Computed values

* additional Mo atom dissolved in a-SiC:H (42% H), in charge state 0, mean value across supercells: r2SCAN (remark: not checked against measurements; the glass is a bond-switching model; a saddle is unconfirmed; a lower path may be missing) migration barrier over 10 Å from the lowest-energy site 3.86 eV
* a-InGaZnO (In:Ga:Zn = 5:1:3), O atom (bonded to 3 In and 1 Zn; to 3 In without the defect; 3.87 Å from the defect) at interstitial H (charge +1; as a hydroxyl; nearest metals Zn at 2.4 Å, In at 2.6 Å, Ga at 2.6 Å, In at 2.8 Å and In at 3.1 Å): LAK on r2SCAN geometries (remark: such values missed their lab check; a learned potential made the glass; the sign means little, as η is near 1) ¹⁷O QCC (C_Q) -2.45 MHz